Computed values

Task: estimate the r2SCAN meta-GGA result for monoclinic CoYLa (P2₁/m, No. 11).
Answer: volume per atom 26.5 Å3/atom